Compound & Space group & Case & Functional & Remark & Result \\
\hline
Cd3HgS4 & Amm2 & +1.5% biaxial strain in the (010) plane & HSE06 & - & strong-absorption edge at α = 10 × 10⁴ cm⁻¹ 3.179 eV; reflectance at 589 nm 18.87 %; real part of the complex refractive index at 589 nm 2.504; k (589 nm) 0.258; real part of the complex refractive index at 193 nm 2.291; k (193 nm) 1.213 \\
W$_3$Ti$_2$Si$_2$C$_7$ & R3m & - & optB88-vdW & doubtful: the average over energy may be far from the value at the Fermi level itself, and can even change the other way & DOS near E$_F$ (about ±0.4 eV) 0.411 states/eV per atom \\